Computed values

LDA on r2SCAN+rVV10 geometries run on a free-standing (101) film of 8 cation layers cut from polar orthorhombic (Pca21) ZrO2, polar axis c, at -3% biaxial strain, with 1 × (OH⁻ added on the positive face and H⁺ added on the negative face) per 35 Å² cell (remark: not checked against measurements) finished: surface formation energy (mean of both faces, relative to the equally strained crystal and free H2O at 0 K) = 1.2 J/m², energy relative to the bulk monoclinic (P21/c) phase without strain and free H2O at 0 K = 394.0 meV per cation, E_bulk(parent crystal, same strain) − E_bulk(monoclinic P21/c, unstrained) = 69.0 meV per cation
one-shot HSE06 on r2SCAN+rVV10 orbitals and geometries run on slab model of the antipolar orthorhombic Pbca Hf0.5Zr0.5O2 (001) surface (free-standing, 5 cation layers), indices in the a, b, c = 10.0, 5.2, 5.1 Å setting, Hf/Zr alternating plane by plane, adsorbate-free (remark: not checked against measurements) finished: surface formation energy (mean of both faces) = 1.8 J/m², relative energy with the bulk monoclinic (P21/c) phase set to zero = 628.9 meV per cation, energy of the uncleaved crystal above the bulk monoclinic phase (space group P21/c) = 55.1 meV per cation
r2SCAN on r2SCAN+rVV10 geometries run on free-standing (110) slab of monoclinic (P21/c) HfO2 with 8 cation layers, 4 H2O(ads) per side per cell, cell area 38 Å² (remark: the same calculation in r2SCAN+rVV10 missed its lab check) finished: surface formation energy (mean of both faces, relative to the crystal and free H2O at 0 K) = -0.6 J/m², average adsorption energy E_ads per H2O molecule, referenced to the clean slab (negative if favourable) = -1.364 eV